{"formula": "PdSr3Ba2", "sg": "#71", "case": "(001)-plane biaxial strain: -0.8%", "xc": "r²SCAN+SOC", "density of states within about 0.2 eV of the Fermi level [states/eV per atom]": 0.883, "energy relative to the unstrained cell [meV/atom]": 0.602, "mean in-plane stress, positive in tension [GPa]": -0.255}
{"formula": "PtAgAs", "sg": "#216", "xc": "DFT-PBEsol", "density of states within about 0.2 eV of the Fermi level [states/eV per atom]": 0.468, "mean Fermi velocity [10⁵ m/s]": 7.216, "elastic constant C11 [GPa]": 135.7, "elastic constant C12 [GPa]": 130.2, "elastic constant C44 [GPa]": -13.82, "Drude plasma energy (mean over directions) [eV]": 5.858}
{"formula": "Ag2CuSn", "sg": "P4/mmm", "case": "on the lattice of Pd2CuSn", "xc": "DFT-HSE06", "density of states within about 0.2 eV of the Fermi level [states/eV per atom]": 0.230, "mean Fermi velocity [10⁵ m/s]": 13.03}
{"formula": "HfZrS3Te", "sg": "#156", "xc": "rVV10", "density of states within about 0.2 eV of the Fermi level [states/eV per atom]": 0.261, "shear modulus (Hill average) [GPa]": 17.51, "Young's modulus (Hill average) [GPa]": 44.98, "elastic constant C11 [GPa]": 104.8, "elastic constant C12 [GPa]": 24.69, "elastic constant C13 [GPa]": 13.72}
{"formula": "AlLiCa", "sg": "#189", "xc": "DFT-r2SCAN", "remark": "doubtful", "density of states within about 0.2 eV of the Fermi level [states/eV per atom]": 0.939}
{"formula": "Zn2RuY", "sg": "#139", "xc": "optB88-vdW", "density of states within about 0.2 eV of the Fermi level [states/eV per atom]": 0.369, "mean Fermi velocity [10⁵ m/s]": 6.152}
{"formula": "Sc4N3", "sg": "#139", "xc": "optB88-vdW", "density of states within about 0.2 eV of the Fermi level [states/eV per atom]": 0.351}
{"formula": "LaIrZn", "sg": "P-6m2", "xc": "OFR2", "density of states within about 0.2 eV of the Fermi level [states/eV per atom]": 0.481}
{"formula": "Sn2Co2Ge", "sg": "#164", "xc": "DFT-r2SCAN", "density of states within about 0.2 eV of the Fermi level [states/eV per atom]": 0.549}
{"formula": "AlNbZrC", "sg": "#186", "xc": "DFT-HSE06", "density of states within about 0.2 eV of the Fermi level [states/eV per atom]": 0.255}
{"formula": "CdSnSeTe", "sg": "#26", "xc": "SCAN+rVV10", "density of states within about 0.2 eV of the Fermi level [states/eV per atom]": 0.156}
{"formula": "Ag3Ti", "sg": "#194", "case": "(0001)-plane biaxial strain: +1%", "xc": "PBEsol+SOC", "density of states within about 0.2 eV of the Fermi level [states/eV per atom]": 1.042, "largest spin moment on one atom [μB]": 0.641, "largest orbital moment on one atom, in size [μB]": 0.009}